{"formula": "Sn3Si", "sg": "I-42d", "xc": "r²SCAN", "ρ [g cm⁻³]": 5.16, "ΔE vs. competing phases [meV per atom]": 88, "atomisation energy per atom [eV per atom]": 3.52}
{"formula": "NdCuO₃", "sg": "R-3c", "xc": "r2SCAN+U", "ρ [g cm⁻³]": 7.58, "ΔE vs. competing phases [meV per atom]": 38}
{"formula": "Au4ZrO4", "sg": "P21", "xc": "r²SCAN", "ρ [g cm⁻³]": 11.91, "ΔE vs. competing phases [meV per atom]": 94, "atomisation energy per atom [eV per atom]": 4.62, "density of states at the Fermi level [per eV per atom]": 0.11}
{"formula": "FeSeF₇", "sg": "P-3m1", "xc": "r2SCAN+U+rVV10", "ρ [g cm⁻³]": 3.32, "ΔE vs. competing phases [meV per atom]": 36}
{"formula": "TaNb₂Te₅", "sg": "C2/m", "case": "ISPIN = 1", "xc": "r2SCAN+rVV10", "ρ [g cm⁻³]": 7.82, "atomisation energy per atom [eV per atom]": 4.80, "density of states at the Fermi level [per eV per atom]": 0.331}
{"formula": "ZrMoO4", "sg": "P-1", "xc": "r²SCAN", "ρ [g cm⁻³]": 6.06, "ΔE vs. competing phases [meV per atom]": 130, "atomisation energy per atom [eV per atom]": 6.58}
{"formula": "NiCr₃O₆", "sg": "Pc", "xc": "r2SCAN+U", "ρ [g cm⁻³]": 5.37, "density of states at the Fermi level [per eV per atom]": 0.316}
{"formula": "MoPt₃P₅", "sg": "Pca2₁", "xc": "r2SCAN+rVV10", "ρ [g cm⁻³]": 9.97, "ΔE vs. competing phases [meV per atom]": 129, "atomisation energy per atom [eV per atom]": 5.28, "density of states at the Fermi level [per eV per atom]": 0.14}
{"formula": "Au₅SbS₄", "sg": "P2₁/c", "xc": "r2SCAN+rVV10", "ρ [g cm⁻³]": 8.99, "ΔE vs. competing phases [meV per atom]": 58, "atomisation energy per atom [eV per atom]": 3.48}
{"formula": "BiTa₂S₇", "sg": "P2₁/m", "xc": "r2SCAN+rVV10", "ρ [g cm⁻³]": 6.13, "ΔE vs. competing phases [meV per atom]": 77, "atomisation energy per atom [eV per atom]": 4.87, "density of states at the Fermi level [per eV per atom]": 0.29}
{"formula": "Co2CuGe3", "sg": "Cmmm", "xc": "r²SCAN", "ρ [g cm⁻³]": 7.87, "ΔE vs. competing phases [meV per atom]": 116, "atomisation energy per atom [eV per atom]": 4.12, "density of states at the Fermi level [per eV per atom]": 0.51}
{"formula": "YInMo₃O₈", "sg": "R-3m", "xc": "r2SCAN+rVV10", "ρ [g cm⁻³]": 5.85, "atomisation energy per atom [eV per atom]": 6.00}
{"formula": "YCoMnF₇", "sg": "Pna2₁", "xc": "r2SCAN+U", "ρ [g cm⁻³]": 4.45, "ΔE vs. competing phases [meV per atom]": 28}
{"formula": "Al4Mo6O15", "sg": "P1", "xc": "r2SCAN+U", "ρ [g cm⁻³]": 5.43, "ΔE vs. competing phases [meV per atom]": 195}
{"formula": "V₂FeIr", "sg": "Immm", "xc": "r²SCAN", "ρ [g cm⁻³]": 11.14, "ΔE vs. competing phases [meV per atom]": 172, "atomisation energy per atom [eV per atom]": 5.55, "density of states at the Fermi level [per eV per atom]": 0.90}
{"formula": "manganese(VI) oxide (MnO₃)", "sg": "Ama2", "xc": "r²SCAN", "ρ [g cm⁻³]": 2.98, "ΔE vs. competing phases [meV per atom]": 392, "atomisation energy per atom [eV per atom]": 4.04}